r²SCAN+rVV10 on rescaled PBEsol geometries gives (0001) cleavage with Te replacing Co atoms at the fracture plane in Co in P6_3/mmc, No. 194 (Te coverage 4.78 atoms nm⁻² or 1 per 4 primitive 1×1 cells, no net cell charge, cleavage through a 1.98 Å interlayer gap) (remark: the same calculation in PBEsol missed its lab check) a change in the relaxed work of separation per Te atom (its segregation energy from the crystal to the new surface, negative if it embrittles) of -3.27 eV and a relative change in the relaxed work of separation (from the pure crystal's) of -49.0 %.